r²SCAN+rVV10 gives the (10-14) surface plane of SbTe<sub>4</sub> in R-3m a surface formation energy of 0.31 J/m2. HSE06, on the structure from r²SCAN+rVV10, of the electrons alone, at long wavelengths predicts that InMo<sub>3</sub>Re<sub>3</sub>Se<sub>8</sub> in R3 has a HSE06 birefringence of 0.162 and a n<sub>HSE06</sub> of 3.690. r2SCAN meta-GGA predicts that K3SrTe in P4/nmm has a net magnetization of 0.09 μB/atom. Boltzmann equation in PET-MAD, on a structure that the potential relaxed and DFT didn't gives Sr<sub>3</sub>PbHf<sub>4</sub>O<sub>12</sub> in Pm (temperature: 300) an average κ<sub>L</sub> at 300 K (MLIP, BTE) of 2.13 W/m-K, a lattice thermal conductivity along the most conductive direction at 300 K from the Boltzmann transport equation with a machine-learned potential of 2.34 W/m-K, a phonon thermal conductivity κ<sub>ph</sub> in the direction where it is lowest, from the Boltzmann equation with an ML potential at 300 K of 1.87 W/m-K, a lattice thermal conductivity anisotropy ratio κ<sub>max</sub>/κ<sub>min</sub> at 300 K (BTE, machine-learned potential) of 1.25, a directionally averaged lattice thermal conductivity κ<sub>L</sub> of the isotopically pure crystal at 300 K from the phonon BTE with an ML potential of 2.14 W/m-K and a mode-averaged relative phonon linewidth ⟨Γ/ω⟩ (MLFF + BTE, 300 K) of 3.95 %. r²SCAN+U predicts that FeTaO<sub>4</sub> in P2<sub>1</sub>/c has a density of 7.45 g/cm³ and an energy above the convex hull of competing phases of 27 meV per atom. AMSET without the carriers' screening of phonons (r²SCAN's bands fitted to HSE06's, with spin-orbit coupling) predicts that BiSbTe2Se2 in Cm (temperature: 600, bands: hse06, carriers: electrons, doping: 19) has an AMSET-predicted Seebeck coefficient α at 600 K for 10¹⁹ cm⁻³ electron doping of -332 μV K⁻¹, a (S²σ)_max (n-type, T = 600 K, AMSET) of 14.5 μW/(cm K²), an AMSET power factor at 600 K and optimal electron doping along the most favourable axis of 20.5 μW/(cm K²), an AMSET peak σS² along the most favourable axis divided by σS² along the least favourable axis at equal n-type doping and 600 K of 3.3 and a zT_max (n-type, 600 K, assumed κ<sub>lat</sub>) of 0.62. r2SCAN meta-GGA gives the (112) surface plane of Cu<sub>6</sub>Be<sub>6</sub>Zn in I4/mmm a surface formation energy of 1.92 J/m2. r²SCAN+rVV10 gives InMoTe<sub>2</sub>Br in Pca2<sub>1</sub> a mean atomic volume of 28.8 A^3/atom. r²SCAN+rVV10 gives the (10-10) surface plane of KAgTe in P6<sub>3</sub>/mmc a surface formation energy of 0.50 J/m2. r2SCAN meta-GGA gives AuCl in P4<sub>2</sub>/ncm a shear modulus of elasticity of 5 GPa and a Young's modulus E of 13 GPa. When Ag3Sn (Pmmn) is measured, the superconducting temperature is 1.36 K. isotropic Eliashberg theory in r²SCAN gives epsilon-Ag<sub>3</sub>Sn in Pmmn a T<sub>c</sub> obtained from the isotropic Eliashberg equations with the r²SCAN functional of 0.0 K. r²SCAN+U gives Sr<sub>3</sub>CuO<sub>4</sub>F in P4/mbm a shear modulus of elasticity of 48 GPa and a Young's modulus E of 123 GPa. r2SCAN meta-GGA predicts that the (1-11) surface plane of HgTi<sub>2</sub>O<sub>5</sub> in P-1 has a surface formation energy of 0.43 J/m2. HSE06 hybrid DFT predicts that marcasite-type RuP2 in Pnnm has a frequency of the most intense IR-active phonon with the HSE06 hybrid functional of 282 1/cm, a HSE06 integrated intensity of the strongest infrared band of 1138 km/mol per formula unit, a summed intensity of all IR-active modes per unit volume with the HSE06 hybrid functional of 58.15 km/mol per Å³, a HSE06 intensity of the strongest IR band as a share of the total IR intensity of 46 % and a HSE06 maximum zone-center phonon frequency without the non-analytical term correction of 522 1/cm. r²SCAN+U gives Na<sub>2</sub>FeO<sub>4</sub> in Cmcm a mean atomic volume of 13.4 A^3/atom. r²SCAN+rVV10 gives In<sub>3</sub>AlTi<sub>2</sub>Se<sub>10</sub> in P1 a mean atomic volume of 24.6 A^3/atom. HSE06 with spin-orbit coupling where it matters, over all directions predicts that rhombohedral AlGaSi6As2 in R3m has an average electron effective mass of 0.34 mₑ. r²SCAN+rVV10 predicts that the (100) surface plane of Mg<sub>2</sub>Pd<sub>2</sub>GeTe in P-4m2 has a surface formation energy of 0.99 J/m2. r²SCAN+rVV10 gives IrZn<sub>2</sub> in I4/mmm a bulk modulus of 182 GPa. HSE06 hybrid DFT predicts that beta-SO<sub>3</sub> has a calculated bandgap energy of 7.09 eV. HSE06 hybrid DFT gives CsGeCl<sub>3</sub> in I-43m a calculated bandgap energy of 2.31 eV. r²SCAN+U+rVV10 gives Fe<sub>6</sub>CO<sub>2</sub>F<sub>18</sub> in P-3m1 a net magnetization of 0.00 μB/atom. r2SCAN meta-GGA gives NaTlS in Pnma a formation energy of -0.81 eV/atom. r²SCAN's bands fitted to HSE06's (with spin-orbit coupling) gives SrSnBi<sub>2</sub> in I-42d (temperature: 300, bands: hse06, doping: 20) a band gap (+) or band overlap (−) of the band structure used, in HSE06 with SOC of -0.30 eV.